HSE06 + Boltzmann transport with a constant mean free path gives CoBe12 [I4/mmm] (r2SCAN structure) (remark: the same calculation in r2SCAN missed its lab check) a normal Hall coefficient at 295 K (low field along a, negative for n-type conduction) of 5.27 ×10⁻¹⁰ m³/C, a R<sub>H</sub> (ordinary, B → 0, B ∥ c, T = 295 K, negative if electron-like) of -5.02 ×10⁻¹⁰ m³/C and a direction-averaged initial slope dρ_H/dB of the ordinary Hall resistivity at 295 K (negative if electron-like) of 1.84 ×10⁻¹⁰ m³/C.